Calculated properties

| Formula | Space group | System | Functional | Remark | Result |
|---|---|---|---|---|---|
| CsNO2 | P3121 | Ra substituting for Cs, 1 in 9 | HSE06 | - | calculated width of the largest electronic gap close to EF 3.050 eV; calculated highest occupied to lowest unoccupied eigenvalue gap 0.120 eV; net spin magnetisation per cell 1 Bohr magnetons; maximum local spin moment 0.184 Bohr magnetons |
| PbMn₂I₆ | C2/m | - | HSE06+D3 | - | average layer spacing d_avg 7.133 angstrom |
| α-Cu₂As₂O₇ | - | neutral O vacancy (VO) (site 3 of 4), cell size N_atoms = 44 | r2SCAN+D3(BJ) | not the ground state; doubtful | calculated width of the largest electronic gap close to EF 0.778 eV |
| NiAgCu₅ | I4mm | neutral Cu on the Ag site (CuAg), 35-atom cell, chemical potentials of the pure elements | HSE06 | doubtful: it includes the strain energy of another functional's geometry | E_f -0.37 eV |